Simulation summary

HISS + transition-state theory with r2SCAN prefactors predicts that one H substituting for O in amorphous In-Ga-Zn oxide (In:Ga:Zn = 4:2:3) (site-averaged) (remark: a learned potential made the glass; not checked against measurements; in r2SCAN it would probably ionise first at some sites) has a log10 of the lowest-barrier hop's rate per second (charge +1, H moves among the metals, at 100 °C) of -11.1, a log10 of the lowest-barrier hop's rate per second (charge +1, H moves among the metals, at 250 °C) of -4.1 and a log10 of the lowest-barrier hop's rate per second (charge +1, H moves among the metals, at 400 °C) of -0.3.